Crystal & Symmetry & System & lab value & Method & Remark & Result \\
\hline
La$_{2}$Cr$_{2}$O$_{3}$S$_{2}$ & I4/mmm & - & - & r2SCAN & not the ground state & lattice parameter a 4.068 Å; unit-cell parameter c 17.99 Å; calculated density 5.509 g/cc; avg. NN distance r$_{NN}$ 2.322 Å \\
Ta$_{3}$NbW$_{2}$Zn$_{2}$ & I4mm & - & - & HSE06 & - & density of states N(E) averaged over approximately E$_{F}$ ± 0.4 eV 0.338 states/eV per atom; shear modulus (VRH average) 101.3 GPa; isotropic Young's modulus in the Voigt–Reuss–Hill (VRH) scheme 260.3 GPa; highest Gamma-point phonon wavenumber of the calculated cell 230.1 1/cm; formation energy referenced to the P4/mmm phases of Nb$_{2}$WZn and Ta$_{2}$WZn -0.055 meV per atom; Poisson's ratio from the Hill-averaged bulk and shear moduli 0.285 \\
Li$_{2}$GeSe$_{2}$Te & Imm2 & (001) plane strained biaxially by -1.5% & - & HISS+SOC & - & calculated bandgap energy 2.05 eV \\
Ni$_{3}$Cu$_{2}$ & R$\bar{3}$m & under 8 GPa pressure & - & MACE-MPA-0 (machine-learned potential) & without LO-TO splitting & highest Γ-point phonon frequency 286 1/cm \\
BaPtGa & P6$_{3}$/mmc & using the SrPtGa cell parameters & - & PBEsol+SOC & - & density of states N(E) averaged over approximately E$_{F}$ ± 0.2 eV 0.638 states/eV per atom \\
tetragonal monostrontium ruthenate & I4/mcm & ε_[001] = +1%, uniaxial & unstrained SrRuO3 (orthorhombic perovskite, Pnma): saturation moment per atom = 0.28 μB & mBEEF & - & net magnetization 0.40 μB per atom \\
SrYAl$_{3}$Ga & R3m & - & - & SevenNet-l3i5 (machine-learned potential) & - & shear modulus (VRH average) 23.88 GPa; isotropic Young's modulus in the Voigt–Reuss–Hill (VRH) scheme 63.77 GPa; highest Gamma-point phonon wavenumber of the calculated cell 294.1 1/cm; formation energy referenced to the F$\bar{4}$3m phases of SrYAl$_{4}$ and SrYGa$_{4}$ -11.11 meV per atom; Poisson's ratio from the Hill-averaged bulk and shear moduli 0.335; polycrystalline P-wave velocity 4.798 km/s \\
Ti$_{3}$Sb & Pm$\bar{3}$m & - & - & PBEsol & - & E$_{form}$ -0.40 eV/atom \\
Y2GaTe & R-3m & on the lattice of La2GaTe & - & r2SCAN & - & basal-plane ρ$_{e}$-ph at room temperature 63.54 uOhm cm; phonon-limited electrical resistivity ρ$_{c}$ at room temperature 364.1 uOhm cm; total EPC strength λ 0.539; electron mean free path at room temperature 3.486 nm \\
Na$_{2}$BaSnBr$_{6}$ & R3 & - & - & PBEsol & - & E$_{form}$ -1.62 eV/atom \\
W$_{3}$Ni$_{2}$ & C2/m & - & - & r2SCAN & - & wavenumber of the lowest-lying optical phonon at the Brillouin zone centre (negative if imaginary) 97.15 1/cm \\
monoclinic ordered FrRb0.5K1.5H3 & Cm & - & - & HSE06 & - & calculated bandgap energy 3.31 eV \\
NaCl-type indium monophosphide & - & ε_[111] = -2.25%, uniaxial & InP (phase not stated): band gap = 1.35 eV (p-type layer) & M06-SX & - & calculated bandgap energy 0.00 eV \\
Hf$_{3}$TiC$_{2}$Ge$_{2}$ & P3m1 & - & - & HSE03 & - & calculated bandgap energy 0.00 eV \\
MnSnAl & P4$_{2}$/mmc & using the MnGaAl cell parameters & - & HSE12s & - & net magnetization 1.21 μB per atom \\
BaMgTe$_{2}$ & Cmcm & - & - & mBJ & - & calculated smallest valence-to-conduction band gap at the same k-point 2.307 eV \\